Computed values

1. MoCl₄* + Si* → MoCl₃* + SiCl* over Mo(321) at an Si precoverage of 5.4 per nm², 1.11 nm² cell: rev-vdW-DF2 (remark: this method missed its lab check on clean surfaces' barriers) transition-state energy relative to that on the clean surface, both referenced to the gas phase 2.17 eV
2. N₂O* → N₂* + O* on Ru(0001) precovered with 1.3 dmpd nm⁻², 1.59 nm² cell, dmpd: 2,4-dimethylpentadienyl: RPBE//rev-vdW-DF2 (remark: the clean surface's value is doubtful; the clean surface's cell may differ in width) transition-state energy relative to that on the clean surface, both referenced to the gas phase -0.15 eV
3. reaction Rh(EtCp)(cod)* → Rh(cyclo[CCH2CH2CHCHCH2CH2CH])(EtCp)* + H* on Rh(211) precovered with 7.9 NH per nm², 1.78 nm² cell, cod: 1,5-cyclooctadiene: optB88-vdW//rev-vdW-DF2 (remark: the same calculation in rev-vdW-DF2 missed its lab check on clean surfaces' barriers; it binds differently on the clean surface) transition-state energy relative to that on the clean surface, both referenced to the gas phase 2.14 eV
4. the reaction Ir(MeCp)(cod)* → Ir(cyclo[C(CH2)CHCHCHCH])(cod)* + H* on Ir(211) precovered with 7.7 NH per nm², 1.82 nm² cell, cod: 1,5-cyclooctadiene: rev-vdW-DF2 (remark: this method missed its lab check on clean surfaces' barriers; it binds differently on the clean surface) transition-state energy relative to that on the clean surface, both referenced to the gas phase 4.33 eV